Computed values

* IrCo5Pt2 (Amm2): MACE-MPA-0 (machine-learned potential) shear modulus (Hill average) 105.4 GPa, Young's modulus (Hill average) 275.2 GPa, Poisson's ratio (Hill average) 0.305, longitudinal speed of sound in a polycrystal 5.124 km/s, transverse speed of sound in a polycrystal 2.712 km/s, elastic Debye temperature 386.8 K